wurtzite AlN with Mg on 16.7% of the cation sites and Sn on 16.7% of the cation sites, stress-free, one quasi-random Al32Mg8Sn8N48 cell, single domain by GGA-PBEsol (remark: not checked against measurements) => stiffness coefficient C11 307 GPa, stiffness coefficient C12 120 GPa, stiffness coefficient C13 98 GPa, stiffness coefficient C33 288 GPa, stiffness coefficient C44 87 GPa